MACE-MPA-0 (machine-learned potential) predicts that a neutral native Mn interstitial (Mn_i) in Mn2Co21B6 (space group Fm-3m, #225) (29-site supercell, all Δμ = 0 relative to the elemental phases) has an E_form of 0.7 eV.
PBEsol predicts that orthorhombic tungsten diphosphide (010) (16.7-Å-thick slab) has a ⟨d_NN⟩ of 2.275 Å, an extent of the slab's atomic coordinates along the surface normal of 15.74 Å and a shortest interatomic contact of 2.150 Å.
PBEsol predicts that a neutral vacancy on the P sublattice (V_P) in Al3PAs2 (space group Cc, #9) (36 atoms per supercell) has an average nearest-neighbor outward relaxation at the defect site of -0.239 Å and a maximum atomic displacement in the host lattice of 0.391 Å.
PBE+D3(BJ) predicts that a neutral native W interstitial (W_i) in WMoSe4 (space group P-6m2, #187) (24-site supercell, all Δμ = 0 relative to the elemental phases) has an E_form of 4.1 eV.
RPBE gives Pt2AuGa3 (space group C2, #5) (remark: doubtful: it includes the strain energy of another functional's geometry) a mixing enthalpy with respect to Amm2 AuGa and Amm2 PtGa of 21.50 meV atom⁻¹.
r2SCAN predicts that Sb replacing Ge (Sb_Ge) in GeSi11 (space group P3m1, #156) (substituted fraction x = 1/4) has a computed maximum bandgap in the neighbourhood of the Fermi energy of 0.438 eV and a computed E_gap (HOMO-LUMO) of 0.000 eV.
PBE+D3(BJ) gives InGaSe2 (space group P3m1, #156) a unit cell dimension a of 3.896 Å, a cell length c of 16.29 Å, a theoretical density of 5.312 g/cm³, a ⟨d_NN⟩ of 2.571 Å and an average layer-to-layer distance of 8.143 Å.
PBEsol predicts that the (100) surface of MgPb (space group Pmma) (13.3 Å film) has a ⟨d_NN⟩ of 3.171 Å, an extent of the slab's atomic coordinates along the surface normal of 10.62 Å and a shortest interatomic contact of 3.160 Å.
PW91 predicts that Cd2Al5 (100) (space group I4/mmm, #139) (4.4-Å-thick slab) (remark: doubtful) has a density of states N(E) averaged over approximately E_F ± 0.2 eV of 0.468 states/eV per atom.
PBEsol+D3(BJ) gives Ag4SeTe (010) (space group Pc, #7) (4.3-Å-thick slab) an E_vac − E_CBM of 3.7 eV.
r2SCAN+rVV10 gives Mn substituting for Fe in rhombohedral BiFeO3 (space group R3c) (1 in 6) a total spin magnetic moment of the cell of 1 μB and a maximum local spin moment of 3.746 μB.
PBEsol gives a neutral vacancy on the Nb sublattice (V_Nb) (site 3 of 3) in TaNb3N4 (space group Pmm2, #25) (32 atoms per supercell) a density of states N(E) averaged over approximately E_F ± 0.4 eV of 0.262 states/eV per atom.
r2SCAN predicts that C substituting for N (site 1 of 6) in HfZrN2 (space group Pm) (1 in 12) (remark: doubtful) has a ΔE_sub of 1.2 eV.
r2SCAN gives In5P3As2 (010) (space group Cm, #8) (8.6-Å-thick slab) (remark: doubtful: it includes the strain energy of another functional's geometry) a surface energy σ of 0.6 J/m².
WC gives a neutral vacancy on the La sublattice (V_La) in LaScH4 (space group R-3m, #166) (24 atoms per supercell) a density of states N(E) averaged over approximately E_F ± 0.4 eV of 0.311 states/eV per atom.
r2SCAN predicts that rock-salt strontium sulphide (001) (9.0-Å-thick slab) (remark: doubtful: it includes the strain energy of another functional's geometry) has a surface energy σ of 0.4 J/m².
PBEsol predicts that Si replacing Ga (Si_Ga) (site 2 of 2) in In3Ga2Al3N8 (space group P3m1, #156) (substituted fraction x = 1/6) has a ΔE_sub of -0.5 eV.
rSCAN predicts that NaCl-type aluminum arsenide (001) (13.1-Å-thick slab) has a work function of 4.9 eV.
PET-OMat-S (machine-learned potential) predicts that InGaO3 II (10-10) (8.6-Å-thick slab) has a surface energy σ of 0.9 J/m².
r2SCAN+D3(BJ) gives a neutral native Hf interstitial (Hf_i) in HfSn2S5Se (space group P3m1, #156) (36 atoms per supercell) (remark: doubtful) a total spin magnetic moment of the cell of 0.444 μB and a maximum local spin moment of 0.058 μB.
r2SCAN gives InGa3Sb4 (space group R3m, #160) (remark: doubtful: it includes the strain energy of another functional's geometry) an E_form of -0.2 eV atom⁻¹.
PBE+rVV10L gives Mg2ZnO3 (10-10) (space group P-3m1, #164) (5.2-Å-thick slab) a computed VBM–CBM gap of 1.3 eV.
PET-OMAD-S (machine-learned potential) predicts that PbBi (001) (space group Fm-3m, #225) (16.0-Å-thick slab) has a surface energy σ of 0.3 J/m².
PBE+D3 predicts that the (001) surface of Sn2GeSi (space group C2/m) (15.0 Å film, hydrogen-capped) has an E_vac − E_CBM of 4.2 eV.